Computed values

formula; space group; case; theory; remark; result
SrMg2In9; P4/mmm; -; optPBE-vdW; doubtful; DOS near E_F (about ±0.4 eV) 0.443 states/eV per atom
Sr3Ta2O8; R-3m; -; r2SCAN; -; electron band mass 0.44 m_0
Sc₃MnCu₂Pb₃; No. 38; -; r2SCAN; -; magnetic moment 0.45 μ_B/atom
NiFe₂Se₄; No. 12; (001) face, 5.2 Å thick layer; r2SCAN; doubtful; vacuum work function 5.29 eV
zirconium carbosulfide MAX phase; -; (11-20) face, 6.8 Å thick layer; LDA; doubtful: it includes the strain energy of another functional's geometry; E_surf 2.65 J m⁻²
InGeTe₃; No. 162; two-dimensional (2D) nanosheet, 4L; PBEsol+D3(BJ); -; ionization potential (IP) 5.21 eV
WMo₂Co₂; No. 107; -; mBEEF; -; "DOS near E_F (about ±0.2 eV) 0.428 states/eV per atom; spin polarization near E_F -37.49 %; maximum spin magnetic moment on a single atom 1.150 μB"
CaTi₂Ir₂; No. 139; (100) face, 6.3 Å thick layer; PBEsol; -; vacuum work function 3.86 eV